Simulation summary

* Sn5PbPd3 (space group P4/nmm, tetragonal): r²SCAN formation energy -0.3 eV per atom
* ThAs2 (space group P21/m): r²SCAN density 8.61 g/cm³, energy above competing phases 12 meV/atom, cohesive energy 5.10 eV/atom, states at Fermi level 0.22 per eV per atom
* BiSe (space group P-3m1, trigonal): r2SCAN+D4 net magnetic moment 0.0 μB per atom
* Sr2CaMoO6 (space group P21/c), neutral O vacancy: r²SCAN (remark: unsure) change of the net moment by a vacancy 0.00 μB
* Li6Zn6SbO24As5 (space group P1, triclinic): r²SCAN net magnetic moment 0.0 μB per atom
* B1 InAs: r²SCAN net magnetic moment 0.0 μB per atom
* Ti18O17N13 (space group Amm2, orthorhombic): r²SCAN volume 11 Å³ per atom
* orthorhombic Bi2Se3 (space group Pnma): vdW-DF-cx density 7.91 g/cm³, energy above competing phases 14 meV/atom [measured: Bi2Se3 (R-3m): density = 7.51 g/cm³ (298 K)]